Calculated properties

O diffusion in bulk fcc Rh
functional: PBEsol
remark: the same calculation in r2SCAN missed its lab check
migration barrier of the interstitial O: 1.48 eV